DFT results

Within r2SCAN, the (010) facet of Sc₃PTe in P2₁/m, No. 11 (5.8 Å film) is found to have a surface energy of 1.30 J/m2.
A neutral S vacancy in Ni3Pb2S2 in R-3m (28-atom cell, from the pure elements) was studied in r2SCAN+rVV10, where its formation energy equals 3.13 eV.
A Sb_In (q = 0) center (site 5 of 5) in In₅Ga₂As₃Sb₄ in Cm, No. 8 (42-atom cell, from the pure elements) was studied in r2SCAN+D3(BJ)-ATM, where its formation energy equals 1.64 eV.
Within LDA, a V_Nb (q = 0) center in PtNb₂S₄Se₂ in C2/m, No. 12 (27-atom cell) is found to have a density of states within about 0.4 eV of the Fermi level of 0.270 states/eV per atom.
A Cd_Au center in Na₃AuO₂ in P4₂/mnm, No. 136 (1 in 8) was studied in r2SCANh, where its calculated widest gap near the Fermi level equals 1.294 eV, its calculated gap between filled and empty levels equals 1.175 eV, its net spin moment of the cell equals 1 μB and its largest spin moment on one atom equals 0.128 μB.
Within r2SCAN, the (110) facet of TaW₂Mo in F4̄3m, No. 216 (11.2 Å film) is found to have a work function of 4.71 eV.
Within r2SCAN, Sc₄InBiN₂ in Amm2, No. 38 is found to have a volume of 17.4 Å³/atom.
Te substituting for Cl in Sr2CuO2Cl2 in I4/mmm (1 in 10) was studied in HSE06, where its substitution energy equals 3.82 eV.
Within HISS, TaPd in P4/mmm, No. 123 is found to have a calculated band gap of 0.00 eV.
Within HSE06, the (010) surface of Hf2ZrCoCu2Al3 in Amm2 (5.6 Å film) (remark: doubtful: it includes the strain energy of another functional's geometry) is found to have a surface energy of 2.14 J/m2.
The (010) facet of TiMo in Pmmn, No. 59 (14.1 Å film) was studied in EAM (force field), where its surface energy equals 1.95 J/m2.
A V_Ta (q = 0) center in Hf₂TiTaN in P4/mmm, No. 123 (40-atom cell, from the pure elements) was studied in HSE06 (remark: doubtful: it includes the strain energy of another functional's geometry), where its formation energy equals 1.85 eV.
Within AM05, an In_Ag center (site 3 of 3) in Ag₃Cu₃Al in R3m, No. 160 (1 in 12) (remark: doubtful: it includes the strain energy of another functional's geometry) is found to have a substitution energy of -0.21 eV.
Within rev-vdW-DF2, the (001) facet of BaPtAl₂ in Cmcm, No. 63 (3.7 Å film) is found to have a density of states within about 0.2 eV of the Fermi level of 0.820 states/eV per atom.
An atomically thin sheet of InSbS₃ in C2/m, No. 12 (1 layer) was studied in LDA (remark: doubtful: the result may have an error that comes from the set-up or the analysis), where its mean electron effective mass equals 0.32 m_e.
Cd₅Se₄Te in I4̄, No. 82 was studied in PET-OMat-S (machine-learned potential), where its volume equals 31.1 Å³/atom.
A Mo_Pd center in PdNiGe in P4/nmm, No. 129 (12.5% Mo) was studied in PBEsol, where its density of states within about 0.4 eV of the Fermi level equals 0.405 states/eV per atom.
Within HSE06, a neutral B interstitial in ScRhZn4 in F-43m (24-atom cell) is found to have a calculated gap between filled and empty levels of 0.000 eV.
Within BEEF-vdW, FeIr3Ag2Rh10 in Pmm2 (far pair) (remark: doubtful) is found to have a net spin moment of the cell of 3.881 μB.
Within r2SCAN, a Sn_Cr center in CrGa₂AlO₆ in R3, No. 146 (1 in 4) is found to have a lattice constant a of 4.978 Å, a lattice constant c of 13.46 Å, a mean distance from the doped site to its 6 nearest neighbours of 2.059 Å and a change in volume per atom of 2.748 %.
The (100) facet of LaY₄As₅ in C2/m, No. 12 (11.9 Å film) was studied in PBEsol, where its surface energy equals 1.71 J/m2.
Within HSE06, a Ca_Pd (q = 0) center (site 1 of 4) in BaCa₃Pd₈ in P3m1, No. 156 (36-atom cell, from the pure elements) (remark: doubtful: it includes the strain energy of another functional's geometry) is found to have a formation energy of 0.81 eV.
Within sX-LDA, the (010) facet of Pb₄SSeTe₂ in Cm, No. 8 (11.0 Å film) is found to have an electron affinity of 4.19 eV.
GdCoBC in Cc was studied in BEEF-vdW, where its net magnetic moment equals 1.72 μB/atom.